PBEsol run on Nb2AlC MAX phase [P63/mmc], (11-20) surface, 4.6 Å film finished: work function = 3.69 eV